DFT results

Sc₃Ge₂ [P4/mbm], (110) face | r2SCAN | E_vac − EF: 3.92 eV
TiHfC₂ [R3̄m], neutral V_{C} | r2SCAN | total magnetic moment difference (cell with one vacancy minus perfect cell): 0.00 Bohr magnetons
perovskite GaLuO₃ | r2SCAN | G-modulus: 96 GPa | modulus of elasticity: 250 GPa
tetragonal MoBaO₄ | r2SCAN+rVV10 | E_form: -2.80 eV per atom [lab value: formation enthalpy -370 kcal/mol (298 K)]